| Crystal | Space group | Method | Largest site-resolved magnetic moment [μ_B] | Saturation magnetization [T] | Energy advantage of parallel spin alignment over the best alternative arrangement [meV per magnetic atom] |
|---|---|---|---|---|---|
| Li3BiNi2O6 | Fddd | r2SCAN+U | 1.68 | 0.00 | -41 |
| K2Li3MnO4 | P4_2/nnm | r2SCAN+U | 3.12 | 0.00 | -5 |